According to PBEsol ΔSCF on r2SCAN+rVV10 geometries, a C atom (bonded to H, 2 C and Ru; one of 9 alike) of intact adsorbed RuCp2 on hydroxylated monoclinic HfO$_2$(-111) surface (2.3 terminal OH/nm², 2.3 bridging OH/nm²) (adsorbate coverage of 0.76 per nm²) (remark: not checked against measurements) has a core-level C 1s binding-energy shift (relative to C bonded to H, 2 C and Ru in gaseous RuCp2) of -0.55 eV.
According to PBEsol ΔSCF on r2SCAN+rVV10 geometries, a C atom (in a molecule with no bond to the surface; bonded to 2 C and 2 Co) of intact adsorbed dicobalt hexacarbonyl tert-butylacetylene on amorphous SiO2 with 4.1 Si-CH3 per nm² (coverage 0.69 per nm²) (remark: not checked against measurements; one small patch, and a learned potential made the glass) has a core-level C 1s binding-energy shift (relative to C bonded to 2 C and 2 Co in gaseous CCTBA) of -0.98 eV.
At the r2SCAN ΔSCF on r2SCAN+rVV10 geometries level, a C atom (in C5H4; bonded to H and 2 C, and to Ru of the surface; C-C 1.41 to 1.47 Å, C-surface Ru 2.46 Å; one of 2 alike) of the adsorbed product of the step C5H5* → C5H4* + H* (earlier: Cp is adsorbed alone) on pristine ruthenium (0001) substrate (adsorbate coverage of 0.99 per nm²) (remark: not checked against measurements; the product may have lower forms) shows a core-level C 1s binding-energy shift (relative to C bonded to H and 2 C in gaseous CpH, 1.35 and 1.46 Å from its heavy neighbours, after adding the adsorbate-free surface's work function) of -1.21 eV, an initial-state part of the C 1s shift (relative to C bonded to H and 2 C in gaseous CpH, 1.35 and 1.46 Å from its heavy neighbours, after adding the adsorbate-free surface's work function) of 1.97 eV and a final-state (screening) part of the C 1s shift (relative to C bonded to H and 2 C in gaseous CpH, 1.35 and 1.46 Å from its heavy neighbours, after adding the adsorbate-free surface's work function) of -3.18 eV.
According to r2SCAN ΔSCF on r2SCAN+rVV10 geometries, a C atom (in C9H24HfN3; bonded to 3 H and N; one of 3 alike) of the adsorbed product of the step Si-H* + Hf(NEtMe)4 → Si-Hf(NEtMe)3* + HNEtMe on H-terminated Si(100)-(2×1) (one H per dimer atom) (adsorbate coverage of 0.85 per nm²) (remark: not checked against measurements; the product may have lower forms) has an E$_B$(C 1s) − E$_B$(C 1s of C bonded to 3 H and one N in gaseous TEMAH) of -0.37 eV, a ΔBE_initial-state(C 1s) vs. C bonded to 3 H and N in Hf(NEtMe)4(g) of 1.01 eV and a C 1s core-level shift (final-state part only) vs. C bonded to 3 H and N in gas-phase tetrakis(ethylmethylamino)hafnium of -1.38 eV.